Computed values

SevenNet-l3i5 (machine-learned potential) predicts that a substitutional Li impurity at the Si site in L21 MnFe2Si (1 in 8) has a substitution energy of 2.19 eV. hybrid DFT (HSE06) predicts that the (110) surface plane of V2Pt3 in No. 139 (3.8 Å film) has a calculated band gap of 0.00 eV. PET-OMat-S (machine-learned potential) predicts that the (10-10) surface plane of Sc3Ru2NiSn3 in No. 189 (6.4 Å film) has a surface energy of 1.41 J/m2. DFT (PBEsol) gives CuAlGe in No. 216 (remark: without LO-TO splitting) a top optical phonon of 250 cm-1. DFT (PBEsol) predicts that a substitutional Ag impurity at the Ni site (site 1 of 2) in PtNi2Cu3Al6 in No. 99 (1 in 8) has a density of states within about 0.4 eV of the Fermi level of 0.250 states/eV per atom. hybrid DFT (HSE06) gives a substitutional Cu impurity at the Ge site in chalcopyrite ZnGeP2 in No. 122 (1 in 8) a calculated widest gap near the Fermi level of 1.456 eV. In experiments on undoped ZnGeP2 (chalcopyrite, I-42d), the band gap is 2.2 eV (298 K). hybrid DFT (HSE06) gives a substitutional vanadium impurity at the Mo site in Nb3MoRu in No. 15 (1 in 6) a substitution energy of 0.13 eV. hybrid DFT (HSE06) gives a neutral O vacancy (next to 1 Co and 2 Mn) in a sheet of Mn2CoO6 (27-atom cell) (remark: not the ground state; doubtful: the cell's symmetry or starting geometry may have kept it from a lower structure) an ionization energy of 8.68 eV. BEEF-vdW gives the (100) surface of Zr5Cu2Al in I4/mmm (10.7 Å film) a work function of 3.85 eV. hybrid DFT (HSE06) predicts that the (11-20) surface of TiGe2 in P6222 (10.6 Å film) has a work function of 3.93 eV. DFT (PBEsol) gives Zn substituting for Cu (site 1 of 3) in La2NiCu3Si4 in P-4m2 (1 in 9) a lattice constant a of 4.109 Å, a lattice constant c of 9.748 Å, a mean distance from the doped site to its 4 nearest neighbours of 2.422 Å and a change in volume per atom of 0.450 %. hybrid DFT (HSE06) predicts that Ta5MoC5 in No. 1 has a density of states within about 0.4 eV of the Fermi level of 0.277 states/eV per atom.